RPBE//r2SCAN+rVV10 run on ZnF₂(110) surface with one added formula unit of ZnF₂, reaction Zn* + 2 F* + HCl(g) → ZnFCl(g) + HF(g) at the added Zn atom (originally bonded to 5 F), periodic surface cell, 1.65 nm² in area (remark: r2SCAN+rVV10 missed its lab check on which materials etch) finished: net reaction energy per atom removed = 0.10 eV
RPBE run on fcc Au, migration of the Au vacancy, path: a nearest-neighbour hop (remark: the same calculation in PBEsol missed its lab check) finished: lowest principal value of the elastic dipole difference, saddle point minus orientation-averaged ground state (positive = expansive) = 0.9 eV, intermediate principal value of the saddle-point elastic dipole tensor relative to the orientation-averaged ground state (positive = expansive) = 1.5 eV, ΔP_max, largest principal elastic dipole of the transition state after subtracting the orientation-averaged ground-state dipole (positive for dilatation of the crystal) = 5.0 eV
r²SCAN run on wurtzite ZnO with Cd on 25% of the cation sites, (0001) film at +1% biaxial strain, one quasi-random Zn36Cd12O48 cell, single domain (remark: not checked against measurements) finished: piezoelectric stress constant e33 = 1.54 C/m², piezoelectric stress constant e31 = -0.57 C/m², piezoelectric stress constant e15 = -0.47 C/m², piezoelectric stress constant e31,f of a clamped thin film = -1.55 C/m²
HSE run on interstitial H near the a-Al₂O₃/a-InGaZnO₄ interface, on the a-Al₂O₃ side, 5.2 Å from interface 2, bonds: 1 O at charge +1, 1 Al at charge -1 (remark: one site in one model) finished: net spin polarization N↑ − N↓ in charge state -1 = 0.00 Bohr magnetons, d_min of the H atom (bond to Al, q = -1) = 1.726 Å, IAO charge of the H atom, charge state -1 = -0.27 e
RPBE//rev-vdW-DF2 run on the reaction CHCNH2* → CCNH2* + H* on Co(0001) (remark: not checked against measurements) finished: reaction energy with each species adsorbed separately = 0.32 eV
DLPNO-CCSD(T)/CBS//B3LYP-D4 plus ωB97M-V/SMD solvation run on aqueous reaction CH3C(O)OOH + H15FSi10 (SMILES F[SiH]1[SiH]2[SiH2][SiH]3[SiH2][SiH]([SiH2]2)[SiH2][SiH]1[SiH2]3) → CH3COOH + H15FOSi10 (SMILES F[SiH]1O[SiH]2[SiH2][SiH]3[SiH2][SiH]([SiH2]2)[SiH2][SiH]1[SiH2]3), 1 M in pure H2O, no dissociation, no explicit solvent waters (remark: checked against only a few measurements) finished: Δ_rG(25 °C) = -506.6 kJ/mol
RPBE//rev-vdW-DF2 run on Ir(EtCp)(cod) adsorbed on Ir(111) precovered with 3.7 NH per nm², 1.61 nm² cell, cod: 1,5-cyclooctadiene (remark: the same calculation in rev-vdW-DF2 missed its lab check on clean surfaces; the search may have missed a lower arrangement of the layer; it binds differently on the clean surface) finished: change in E_ads with respect to the pristine surface (positive = less strongly bound) = 0.11 eV
HSE run on La on Hf's site in a stack of amorphous HfO₂ between Ti₃AlC(001) electrodes, 7-fold O-coordinated site in a-HfO₂, 9.3 Å from the electrode's outermost plane at interface 1, 7.2×10¹³ cm⁻² (remark: one site in one model; run without spin) finished: Bader electron transfer from the defect to the electrode = -0.02, shortest bond distance from the La atom, to a neighboring O = 2.25 Å, Q_Bader(La) = 2.16 e
r²SCAN run on non-crystalline InGaZnO₄ formed by cooling at 270 kelvin per picosecond, O atom (bonded to 3 In; to 3 In and 1 Zn without the defect; 1.86 Å from the defect) at an O vacancy holding two H (charge +2; as one H on metal and a hydroxyl; the missing O was bonded to 1 In, 1 Ga and 2 Zn; nearest metals Ga at 1.8 Å, Zn at 2.1 Å, In at 2.3 Å, Zn at 2.5 Å and Zn at 3.3 Å) (remark: such values missed their lab check; a learned potential made the glass) finished: ¹⁷O NMR quadrupolar coupling parameter C_Q = 4.02 MHz, η (EFG) = 0.51
r2SCAN + transition-state theory with a kT/h prefactor run on a regular O atom near the interface of amorphous Al2O3 on amorphous InGa3Zn2O8, 0.7 Å into the amorphous Al2O3 from interface 1, total charge +1, reaction: O-H → H on another O, sought towards the channel's middle (remark: one path at one site in one model; not checked against measurements) finished: log10(k_reverse [s⁻¹]) at 125 °C, incl. ZPE = -4.2, log10(k_reverse [s⁻¹]) at 400 °C, incl. ZPE = 3.0
RPBE run on B diffusion along the bcc W Σ5[001](310) STGB (remark: the same calculation in r2SCAN missed its lab check) finished: E_seg relative to the most stable bulk W site (negative = bound) = -3.93 eV
transition-state theory on r2SCAN+rVV10 (no better than guessing on published processes) run on bare Ru(0001) versus β-Si3N4(0001) with 6.0 OH and 6.0 NH per nm², initial uptake of bis(ethylcyclopentadienyl)ruthenium after the inhibitor acetic acid (100 Pa; a full layer wherever it stays), precursor at 10 Pa (remark: this method missed its lab check on sticking probabilities; first steps on ideal surfaces, not a film's selectivity; the slab has a lower form; this approach missed its lab check on selectivity; uptake on Ru(0001) is rough) finished: log10(rate on Ru(0001) / rate on hydroxylated Si₃N₄) at 150 °C = -16.1, log10(rate on Ru(0001) / rate on hydroxylated Si₃N₄) at 250 °C = -14.3, log10(rate on Ru(0001) / rate on hydroxylated Si₃N₄) at 350 °C = -13.1
HSE run on an O vacancy in a stack of monoclinic HfO2(010) between TiN(001) electrodes, 9.9 Å from the electrode's outer plane at interface 1, in the monoclinic HfO2, at a site bonded to 3 Hf, 9.4×10¹³ per cm² (remark: one site in one model) finished: q at E_F of the electrode = 0.00 e, Bader electron transfer from the defect to the electrode = 0.00, minimum Hf–Hf separation across the vacancy = 3.28 Å
RPBE//rev-vdW-DF2 run on the reaction CHCHCHCHCHO* + O* → CHCHCHCCHO* + OH* on Cu(111) finished: activation energy relative to the separately adsorbed reactants = 0.75 eV
ωB97M-V//PBE0-D3(BJ) run on gaseous IrHF2 finished: ground-state 2S+1 = 3
LDA run on layered hexagonal (held flat) AlN with Ca on 8.33% of the cation sites and O on 8.33% of the anion sites, stress-free, one quasi-random Al44Ca4N44O4 cell (remark: not checked against measurements) finished: energy relative to the wurtzite phase = 165.8 meV per formula unit
transition-state theory with Eckart tunneling on PW6B95-D3(BJ)//ωB97X-D3(BJ) run on insertion reaction GeH₄ + GeH₂ → GeH₃GeH₃ in the gas phase (remark: the same calculation in ωB97M-V missed its lab check on rates; part of the path wasn't followed, so the barrier may be higher; overstated, as the saddle lies below the reactants; may be far slower at low pressure) finished: log10 of the bimolecular rate constant in cm³/(molecule·s) at 100 °C (high-pressure limit) = -9.5, log10 of the bimolecular rate constant in cm³/(molecule·s) at 200 °C (high-pressure limit) = -9.6, log10 of the bimolecular rate constant in cm³/(molecule·s) at 300 °C (high-pressure limit) = -9.8, log10 of the bimolecular rate constant in cm³/(molecule·s) at 400 °C (high-pressure limit) = -10.1
ωB97M-V//ωB97X-D3(BJ) run on electron-impact ion-pair formation from gas-phase BH₂ giving BH⁺ and H⁻ (remark: not checked against measurements) finished: E_th (thermochemical, 0 K) = 12.44 eV
transition-state theory on optB88-vdW//r2SCAN+rVV10 run on methylated amorphous SiO2 (a model of SiOCH), with 2.8 Si-CH3 and 1.4 OH per nm², carrying the product of O-H* + RuCpEt(CO)2 → O-RuEt(CO)2* + CpH, reaction RuEt(CO)2* + H2 → RuH(CO)2* + C2H6, surface cell area 1.45 nm², p = 10 Pa (remark: not checked against measurements; one patch of a glass that a learned potential made; the slab may have a lower form) finished: lg(k_rev/s⁻¹), T = 250 °C = 4.0, log10 γ (γ = reaction probability per collision) at 250 °C = -5.0
LAK on r2SCAN geometries run on a-In-Ga-O (cation ratio In:Ga = 1:5), In atom (with a share of the trapped electrons; neighbours O at 2.10, 2.10, 2.37 and 2.57 Å; nearest metal In at 2.84 Å; 3.3 Å from the defect) at interstitial H (charge -1; as a hydroxyl; nearest metals Ga at 2.6 Å, Ga at 2.6 Å, In at 2.8 Å, Ga at 3.1 Å and Ga at 3.1 Å) (remark: such values missed their lab check, which had only other elements; a learned potential made the glass; metals trap two of the electrons, and in HSE06 such forms are almost never as stable as charge +1; the sign means little, as η is near 1) finished: ¹¹⁵In C_Q = 340 MHz, η (EFG) = 0.91
HSE06-D3(BJ)//r2SCAN+rVV10 run on β-Si₃N₄(0001) with mixed OH/NH termination (6.0 and 6.0 groups per nm², respectively), bis(acetylacetonato)dicarbonylruthenium adsorbed, 1.50 nm² of surface per supercell (remark: not checked against measurements; the slab has a lower form) finished: molecular ΔE_ads (negative for binding) = -0.94 eV
transition-state theory on rev-vdW-DF2//r2SCAN+rVV10 run on clean (100)-oriented TiN surface, reaction Hf(NMe2)4 → Hf(NMe2)3* + NMe2* (Hf(NMe2)4 = tetrakis(dimethylamido)hafnium), surface cell area 1.16 nm², p = 10 Pa (remark: this method missed its lab check on sticking probabilities; crowded by its periodic images; with estimated vibrations) finished: log10 k_fwd (k_fwd in s⁻¹, adsorbed reactant) at 250 °C = 1.4
r²SCAN run on a-In-Zn-O (cation ratio In:Zn = 1:3), O atom (bonded to 2 In and 2 Zn; 2.86 Å from the defect) at an O vacancy (charge 0; the missing O was bonded to 2 In and 1 Zn; nearest metals Zn at 1.6 Å, In at 1.9 Å, In at 2.3 Å, Zn at 2.7 Å and Zn at 3.1 Å) (remark: not checked against measurements; a learned potential made the glass; it may ionize in a larger cell; with the core hole its sign may differ) finished: initial-state O 1s core-level binding energy shift relative to the O average in the defect-free film = 0.00 eV, defect-induced initial-state shift in the O 1s binding energy of the same atom = 0.01 eV
r²SCAN run on zinc-blende BP (space group F-43m), Mo on B's site, charge +1, 2 unpaired electrons finished: Mo–P distance to the 4 nearest P neighbors = 2.26 Å, radial force constant k_r between Mo and each of its 4 nearest P neighbours = 16.8 eV/Å²
r2SCAN+rVV10 run on W-site Mn paired with a neighbouring S vacancy in free-standing ML 2H-WS₂ (remark: such values missed their lab check) finished: (2-/-) level relative to the valence band maximum = 2.64 eV, (2-/-) level's depth below the conduction band minimum = -0.66 eV, ε(-1/-2) vs. vacuum = -3.32 eV
CCSD(T)//ωB97X-D3(BJ) run on reaction B(OH)(g) + e⁻ → B⁺(g) + OH(g) + 2e⁻ (remark: not checked against measurements) finished: E_th (thermochemical, 0 K) = 14.91 eV
rev-vdW-DF2 run on adsorbed CH₃OH on Ru(101̄5) (remark: this method missed its lab check on binding energies) finished: harmonic free energy of adsorption at 10 Pa and 200 °C = 0.16 eV, harmonic free energy of adsorption at 10 Pa and 300 °C = 0.40 eV, harmonic free energy of adsorption at 10 Pa and 400 °C = 0.63 eV
RPBE//r2SCAN+rVV10 run on β-ZrF₄ (100) surface, ligand transfer F* + AlCl(CH3)2 → Cl* + AlF(CH3)2, which hands Cl to a top Zr atom (originally bonded to 6 F), periodic surface cell, 1.54 nm² in area (remark: r2SCAN+rVV10 missed its lab check on barriers; a higher saddle may lie on the way; a lower path may exist) finished: barrier height measured from the adsorbed state = 0.20 eV, transition-state energy relative to the separated reactants = -0.05 eV, energy barrier of the back reaction from the adsorbed products = 0.18 eV, overall activation barrier including product desorption (maximum energy increase from any state to a subsequent one) = 0.43 eV
B2GP-PLYP-D3(BJ)//ωB97X-D3(BJ) run on gaseous Ir(PF3), name: (trifluorophosphine)iridium (remark: not checked against measurements) finished: ionisation energy (vertical) = 8.71 eV, adiabatic ionization potential = 8.44 eV
ωB97M-V//ωB97X-D3(BJ) run on gas-phase ion-pair formation e⁻ + ZnEt(OEt) → ZnEt⁺ + OEt⁻ + e⁻ (remark: not checked against measurements) finished: E_th (thermochemical, 0 K) = 9.05 eV
r²SCAN run on Ga₂O₃ (space group #12), isostructural with β-Ga2O3, a > c > b, 104° between a and c, shear plane (100), shear direction [010], remaining stresses relaxed finished: Cauchy shear stress τ under 1.4% shear deformation = 1.45 GPa, Cauchy shear stress τ under 3.5% shear deformation = 3.61 GPa, Cauchy shear stress τ under 7% shear deformation = 7.14 GPa, Cauchy shear stress τ under 10.5% shear deformation = 10.5 GPa, Cauchy shear stress τ under 12.2% shear deformation = 12.1 GPa, Cauchy shear stress τ under 14% shear deformation = 13.6 GPa
r2SCAN-D4//ωB97X-D3(BJ) run on dissociative electron attachment to gas-phase FeCl producing Fe⁻ and Cl (remark: not checked against measurements; a ground state's spin is unsure) finished: E_th (thermochemical, 0 K) = 3.43 eV